Computed values

r2SCAN run on TlGa2Cl7 [C2] finished: ΔEf = -1.4 eV/atom
a fit to the RPA's screening (on r2SCAN's bands) run on NaIn2GaF6 [Fm-3m] finished: screening wavenumber = 1.29 Å⁻¹